DFT results

With vdW-DF-cx, we obtain for β-MgCl2 (space group P-3m1) a volumetric mass density of 2.32 g/cc and an energy above the lowest-energy combination of other phases of -978 meV/atom. When MgCl2 (R-3m) is measured, the density is 2.3 g/cm³ (298 K).

Calculations on CrAs (space group Pnma) with DFT (PBE) yield a largest atomic magnetic moment of 2.14 μB, a spontaneous magnetization of 0.00 T, a magnitude of the spin polarization at the Fermi level of 0.0 % and an energy by which FM order is favored over the best competing order of -50 meV per magnetic atom. In experiments on it, the ordered moment is 1.67 μB (MnP type, for Cr, double-helix order). In experiments on CrAs (zincblende, F-43m), the saturation magnetisation is 0.704 T.

With DFT (r2SCAN), we obtain for Mo2AlSi3 (space group C2) a volumetric mass density of 6.10 g/cc, an energy above the lowest-energy combination of other phases of 41 meV/atom, a cohesive energy of 5.21 eV per atom and a N(E_F) of 0.52 per eV per atom.

Calculations on Cr2F5 (space group C2/c) with r2SCAN+rVV10 yield a volumetric mass density of 3.80 g/cc, an energy above the lowest-energy combination of other phases of 39 meV/atom and a cohesive energy of 4.65 eV per atom.

Calculations on NaNiF4 (space group Immm) with r2SCAN+U yield a volume per atom of 12.7 Å^3/atom.

With DFT (r2SCAN), we obtain for Fe6InAlH2 (space group Fm-3m) an E_f of -0.01 eV per atom.

Calculations on CaGd2TlN (space group P4/mmm) with DFT (r2SCAN) yield a shear elastic modulus of 60 GPa and a Young's modulus of 143 GPa.

Calculations on pyrite-type NiAs2 (space group Pa-3) with DFT (r2SCAN) yield a net magnetic moment μ of 0.00 μB per atom.

Calculations on SnGeTe2 (space group R3m) with r2SCAN+rVV10 yield a volume per atom of 29.5 Å^3/atom.

With r2SCAN+rVV10, we obtain for NiNbTe2 (space group Pmna) a volumetric mass density of 7.42 g/cc, an energy above the lowest-energy combination of other phases of -35 meV/atom, a cohesive energy of 4.67 eV per atom and a N(E_F) of 0.49 per eV per atom.

Calculations on ThIrIn (space group Pnma) with DFT (r2SCAN) yield a shear elastic modulus of 39 GPa and a Young's modulus of 107 GPa.

With hybrid DFT (HSE06), we obtain for CoFeF6 (space group R-3) a volume per atom of 13.4 Å^3/atom.

Calculations on K2MnO2 (space group Ibam) with hybrid DFT (HSE06) yield a net magnetic moment μ of 0.00 μB per atom.

With r2SCAN+rVV10, we obtain for CsBa4Au3Sb2 (space group R3m) a compression modulus of 31 GPa.

Calculations on BaYCuFeO5 (space group P4mm) with DFT (r2SCAN) yield a volume per atom of 12.8 Å^3/atom.

Calculations on BaCaCuMnO5 (space group P4/nmm) with DFT (r2SCAN) yield a volume per atom of 12.3 Å^3/atom.